amorphous InGaZnO4 (cooled at 270 K/ps), O atom (bonded to 2 In and 2 Zn; 3.86 Å from the defect) at interstitial H (charge -1; as H on metal; nearest metals In at 1.8 Å, In at 2.8 Å, Zn at 3.1 Å, Ga at 3.1 Å and Zn at 3.3 Å) by HSE06 on r²SCAN geometries (remark: such values missed their lab check; a learned potential made the glass; usually not the lowest form at this charge) -> ¹⁷O quadrupole coupling constant (C_Q) 3.15 MHz
amorphous oxide with a metal composition of In:Ga:Zn = 3:1:2, O atom (bonded to 3 In and 1 Zn; 3.04 Å from the defect) at interstitial H (charge -1; as a hydroxyl; nearest metals Ga at 2.3 Å, In at 2.7 Å, In at 2.7 Å, Zn at 3.1 Å and In at 3.2 Å) by LAK on r²SCAN geometries (remark: such values missed their lab check; a learned potential made the glass; metals trap two of the electrons, and in HSE06 such forms are almost never as stable as charge +1; includes a lasting rearrangement of the glass) -> ¹⁷O quadrupole coupling constant (C_Q) 1.92 MHz
amorphous In-Zn-O with In:Zn = 1:1, O atom (bonded to 3 In and 1 Zn; 3.07 Å from the defect) at an O vacancy holding one H (charge +1; as H on metal; the missing O was bonded to 3 In and 1 Zn; nearest metals Zn at 1.9 Å, In at 2.2 Å, In at 2.6 Å, In at 2.7 Å and Zn at 2.7 Å) by DFT-r2SCAN (remark: such values missed their lab check; a learned potential made the glass) -> ¹⁷O quadrupole coupling constant (C_Q) -2.70 MHz, electric field gradient asymmetry parameter 0.37
amorphous oxide with a metal composition of In:Ga:Zn = 1:3:2, O atom (bonded to 2 Ga and 1 Zn; 2.44 Å from the defect) at interstitial H (charge +1; as a hydroxyl; nearest metals Ga at 2.4 Å, Zn at 2.5 Å, Zn at 2.8 Å, Zn at 2.9 Å and Zn at 2.9 Å) by LAK on r²SCAN geometries (remark: such values missed their lab check; a learned potential made the glass) -> ¹⁷O quadrupole coupling constant (C_Q) 4.87 MHz
amorphous oxide with a metal composition of In:Ga:Zn = 4:1:1, O atom (bonded to 2 Ga and 1 Zn; 2.39 Å from the defect) at interstitial H (charge -1; as a hydroxyl; nearest metals Zn at 2.5 Å, In at 2.8 Å, In at 2.8 Å, Ga at 3.0 Å and Ga at 3.1 Å) by HSE06 on r²SCAN geometries (remark: such values missed their lab check; a learned potential made the glass; it may ionize in a larger cell; metals trap two of the electrons, and in HSE06 such forms are almost never as stable as charge +1; the sign means little, as η is near 1) -> ¹⁷O quadrupole coupling constant (C_Q) 5.05 MHz
amorphous In-Ga-Zn oxide (In:Ga:Zn = 1:1:4), O atom (bonded to 4 Zn at 1.94 to 2.00 Å), defect-free, quenched sample 1 by r²SCAN with semicore states (remark: such values missed their lab check; a learned potential made the glass) -> ¹⁷O quadrupole coupling constant (C_Q) -1.71 MHz
amorphous Ga-Zn-O with Ga:Zn = 5:1, O atom (bonded to 3 Ga at 1.81 to 1.93 Å), pristine, quenched model 1 by LAK on r²SCAN geometries (remark: such values missed their lab check; a learned potential made the glass) -> ¹⁷O quadrupole coupling constant (C_Q) 5.56 MHz
non-crystalline Ga$_{2}$O$_{3}$, O atom (bonded to 3 Ga; 3.52 Å from the defect) at an O vacancy holding one H (charge +1; as H on metal; the missing O was bonded to 3 Ga; nearest metals Ga at 1.8 Å, Ga at 2.0 Å, Ga at 2.9 Å, Ga at 3.0 Å and Ga at 3.4 Å) by DFT-r2SCAN (remark: such values missed their lab check; a learned potential made the glass) -> ¹⁷O quadrupole coupling constant (C_Q) 4.44 MHz, electric field gradient asymmetry parameter 0.19
amorphous In-Ga-Zn oxide (In:Ga:Zn = 2:1:2), O atom (bonded to 2 In and 1 Zn at 1.89 to 2.12 Å), defect-free, quenched sample 1 by DFT-r2SCAN (remark: such values missed their lab check; a learned potential made the glass) -> ¹⁷O quadrupole coupling constant (C_Q) 5.67 MHz, electric field gradient asymmetry parameter 0.79
amorphous Ga-Zn-O with Ga:Zn = 1:2, O atom (bonded to 1 Ga and 2 Zn; 2.89 Å from the defect) at an O vacancy (charge +2; the missing O was bonded to 1 Ga and 2 Zn; nearest metals Zn at 2.5 Å, Zn at 2.5 Å, Ga at 2.9 Å, Ga at 3.1 Å and Ga at 3.4 Å) by LAK on r²SCAN geometries (remark: such values missed their lab check; a learned potential made the glass; includes a lasting rearrangement of the glass; the sign means little, as η is near 1) -> ¹⁷O quadrupole coupling constant (C_Q) -2.93 MHz
amorphous oxide with a metal composition of In:Ga:Zn = 5:1:6, O atom (bonded to 2 In and 1 Zn; 2.70 Å from the defect) at interstitial H (charge +1; as a hydroxyl; nearest metals In at 2.6 Å, In at 2.6 Å, In at 2.7 Å, In at 2.8 Å and Zn at 3.5 Å) by HSE06 on r²SCAN geometries (remark: such values missed their lab check; a learned potential made the glass; includes a lasting rearrangement of the glass) -> ¹⁷O quadrupole coupling constant (C_Q) 5.36 MHz
amorphous In-Ga-Zn oxide (In:Ga:Zn = 1:1:2), O atom (bonded to 2 In and 2 Zn; 2.66 Å from the defect) at an O vacancy (charge 0; the missing O was bonded to 3 In and 1 Zn; nearest metals In at 1.8 Å, Zn at 1.8 Å, In at 2.2 Å, In at 2.9 Å and Zn at 3.7 Å) by LAK on r²SCAN geometries (remark: such values missed their lab check; a learned potential made the glass) -> ¹⁷O quadrupole coupling constant (C_Q) -2.94 MHz
amorphous oxide with a metal composition of In:Ga:Zn = 1:3:6, O atom (bonded to 1 Ga and 2 Zn; to 2 Ga and 2 Zn without the defect; 3.97 Å from the defect) at an O vacancy (charge +2; the missing O was bonded to 1 Ga and 3 Zn; nearest metals Zn at 2.1 Å, Zn at 2.4 Å, Ga at 2.5 Å, Ga at 2.9 Å and Zn at 3.2 Å) by LAK on r²SCAN geometries (remark: such values missed their lab check; a learned potential made the glass; the structure isn't a minimum in HSE06; includes a lasting rearrangement of the glass) -> ¹⁷O quadrupole coupling constant (C_Q) 3.89 MHz
amorphous In-Ga oxide (In:Ga = 1:1), O atom (bonded to 1 In and 2 Ga; 2.89 Å from the defect) at interstitial H (charge -1; as H on metal; nearest metals In at 1.7 Å, In at 2.0 Å, Ga at 3.2 Å, Ga at 3.5 Å and In at 3.5 Å) by LAK on r²SCAN geometries (remark: such values missed their lab check; a learned potential made the glass; usually not the lowest form at this charge; includes a lasting rearrangement of the glass) -> ¹⁷O quadrupole coupling constant (C_Q) 4.17 MHz
amorphous oxide with a metal composition of In:Ga:Zn = 3:2:1, O atom (bonded to 4 In; 3.25 Å from the defect) at an O vacancy holding one H (charge +1; as H on metal; the missing O was bonded to 2 In, 1 Ga and 1 Zn; nearest metals Ga at 1.9 Å, Zn at 2.5 Å, In at 2.7 Å, In at 3.1 Å and In at 3.6 Å) by DFT-r2SCAN (remark: such values missed their lab check; a learned potential made the glass) -> ¹⁷O quadrupole coupling constant (C_Q) 2.39 MHz, electric field gradient asymmetry parameter 0.72
amorphous oxide with a metal composition of In:Ga:Zn = 3:1:1, O atom (bonded to 4 In; 3.75 Å from the defect) at an O vacancy (charge 0; the missing O was bonded to 2 In and 1 Zn; nearest metals In at 2.0 Å, Zn at 2.1 Å, In at 2.6 Å, In at 2.7 Å and Ga at 3.4 Å) by HSE06 on r²SCAN geometries (remark: such values missed their lab check; a learned potential made the glass; it may ionize in a larger cell) -> ¹⁷O quadrupole coupling constant (C_Q) -2.79 MHz
amorphous oxide with a metal composition of In:Ga:Zn = 5:1:3, O atom (bonded to 3 In and 1 Zn; 3.42 Å from the defect) at interstitial H (charge -1; as a hydroxyl; nearest metals Zn at 2.4 Å, Zn at 2.4 Å, In at 2.7 Å, In at 2.7 Å and Ga at 2.7 Å) by HSE06 on r²SCAN geometries (remark: such values missed their lab check; a learned potential made the glass; it may ionize in a larger cell; metals trap two of the electrons, and in HSE06 such forms are almost never as stable as charge +1; the sign means little, as η is near 1) -> ¹⁷O quadrupole coupling constant (C_Q) 1.84 MHz
amorphous Ga-Zn oxide (Ga:Zn = 1:5), O atom (bonded to 1 Ga and 3 Zn; 3.06 Å from the defect) at an O vacancy (charge +2; the missing O was bonded to 4 Zn; nearest metals Zn at 2.1 Å, Zn at 2.3 Å, Zn at 2.3 Å, Zn at 2.4 Å and Zn at 2.9 Å) by DFT-r2SCAN (remark: such values missed their lab check; a learned potential made the glass) -> ¹⁷O quadrupole coupling constant (C_Q) 3.78 MHz, electric field gradient asymmetry parameter 0.44
amorphous oxide with a metal composition of In:Ga:Zn = 10:1:1, O atom (bonded to 4 In at 2.12 to 2.43 Å), pristine, quenched model 1 by r²SCAN with semicore states (remark: such values missed their lab check; a learned potential made the glass) -> ¹⁷O quadrupole coupling constant (C_Q) 2.06 MHz
amorphous oxide with a metal composition of In:Ga:Zn = 2:1:1, O atom (bonded to 2 In and 1 Zn; 3.05 Å from the defect) at interstitial H (charge +1; as a hydroxyl; nearest metals Zn at 2.6 Å, In at 2.6 Å, In at 2.6 Å, Zn at 3.0 Å and Ga at 3.0 Å) by LAK on r²SCAN geometries (remark: such values missed their lab check; a learned potential made the glass) -> ¹⁷O quadrupole coupling constant (C_Q) 5.09 MHz
amorphous Ga-Zn-O with Ga:Zn = 2:1, O atom (bonded to 2 Ga and 2 Zn; 3.98 Å from the defect) at an O vacancy (charge 0; the missing O was bonded to 3 Ga; nearest metals Ga at 1.4 Å, Ga at 1.6 Å, Ga at 2.3 Å, Zn at 3.2 Å and Ga at 3.3 Å) by LAK on r²SCAN geometries (remark: such values missed their lab check; a learned potential made the glass) -> ¹⁷O quadrupole coupling constant (C_Q) 2.41 MHz
amorphous oxide with a metal composition of In:Ga:Zn = 4:2:3, O atom (bonded to 3 In and 1 Ga; 3.76 Å from the defect) at an O vacancy holding one H (charge +1; as H on metal; the missing O was bonded to 2 In and 2 Zn; nearest metals Zn at 1.8 Å, Zn at 1.9 Å, In at 2.0 Å, In at 2.6 Å and In at 3.7 Å) by HSE06 on r²SCAN geometries (remark: such values missed their lab check; a learned potential made the glass) -> ¹⁷O quadrupole coupling constant (C_Q) 2.40 MHz
amorphous In-Zn-O with In:Zn = 5:1, O atom (bonded to 3 In; 3.89 Å from the defect) at interstitial H (charge -1; as H on metal; nearest metals In at 1.9 Å, In at 1.9 Å, Zn at 2.8 Å, Zn at 2.9 Å and In at 3.1 Å) by DFT-r2SCAN (remark: such values missed their lab check; a learned potential made the glass; usually not the lowest form at this charge; includes a lasting rearrangement of the glass) -> ¹⁷O quadrupole coupling constant (C_Q) 4.67 MHz, electric field gradient asymmetry parameter 0.15
amorphous In-Ga-O with In:Ga = 1:5, O atom (neighbours Ga at 1.89 Å (which has 5 O), In at 2.11 Å (6 O), In at 2.14 Å (5 O); 2.81 Å from the defect) at an O vacancy holding one H (charge -1; as H on metal; the missing O was bonded to 1 In and 2 Ga; nearest metals Ga at 1.9 Å, In at 2.0 Å, Ga at 2.4 Å, Ga at 3.4 Å and Ga at 3.6 Å) by DFT-r2SCAN (remark: such values missed their lab check; a learned potential made the glass; metals trap two of the electrons, and in HSE06 such forms are almost never as stable as charge +1) -> ¹⁷O quadrupole coupling constant (C_Q) 3.27 MHz, electric field gradient asymmetry parameter 0.56
amorphous oxide with a metal composition of In:Ga:Zn = 2:3:1, O atom (bonded to 2 In, 1 Ga and 1 Zn at 1.88 to 2.28 Å), pristine, quenched model 2 by r²SCAN with semicore states (remark: such values missed their lab check; a learned potential made the glass) -> ¹⁷O quadrupole coupling constant (C_Q) -3.01 MHz